h-BN [P63/mmc], O on N's site next to Si on B's site, at the measured lattice, charge +1, spin 1/2, about Cs symmetry, nucleus: B with 3 N at 1.42 to 1.47 Å, 2.65 Å from the atom with the most spin, mean of 2 alike by DFT-HSE06 (remark: in a test radical the isotropic part was over 25% off the all-electron value) -> isotropic ¹¹B hyperfine coupling a -1.34 MHz, axial ¹¹B hyperfine coupling b (A∥ = a + 2b) 0.74 MHz